First-principles data

Formula	Symmetry	System	Method	Remark	Result
cubic intermetallic TiCoPdGa	No. 216	Ni-for-Co substitution (Ni(Co)), 1 out of 8	PBEsol+DMFT	-	largest lasting moment of a d shell in the paramagnet 0.764 μB; largest instantaneous moment of a d shell 1.584 μB
tetragonal LaScP (lanthanum scandium phosphide)	No. 139	-	r²SCAN-L	doubtful: it includes the strain energy of another functional's geometry	energy of formation -1.1 eV/atom